First-principles data

V3O5F (Pc)
functional: r²SCAN+U
shear modulus G: 100 GPa
E-modulus: 260 GPa
Poisson's coefficient ν: 0.29
volumetric mass density: 4.55 g/cm3
bulk modulus −V(∂P/∂V): 207 GPa
universal anisotropy index (5G_V/G_R + K_V/K_R − 6): 0.80

Mg2Ni3Sn (P63/mmc)
functional: r2SCAN
shear modulus G: 53.0 GPa
E-modulus: 138 GPa
Poisson's coefficient ν: 0.30
volumetric mass density: 6.40 g/cm3
bulk modulus −V(∂P/∂V): 117 GPa
universal anisotropy index (5G_V/G_R + K_V/K_R − 6): 0.40

Sc2Mn3 (Cmce)
functional: r2SCAN
shear modulus G: 30.9 GPa
E-modulus: 78.6 GPa
Poisson's coefficient ν: 0.27
volumetric mass density: 4.62 g/cm3
bulk modulus −V(∂P/∂V): 57.2 GPa
universal anisotropy index (5G_V/G_R + K_V/K_R − 6): 1.1

Y5Zn4Al (P4/mmm)
functional: r2SCAN
shear modulus G: 40.8 GPa
E-modulus: 101 GPa
Poisson's coefficient ν: 0.24
volumetric mass density: 5.33 g/cm3
bulk modulus −V(∂P/∂V): 65.9 GPa
universal anisotropy index (5G_V/G_R + K_V/K_R − 6): 0.71